Calculated properties

1. GeSiC2 (space group P-6m2): r2SCAN calculated band gap 1.8 eV
2. ordered In0.25Ga0.25Al0.5N (space group P-6m2), at 6 GPa: HSE06@PBE calculated band gap 2.7 eV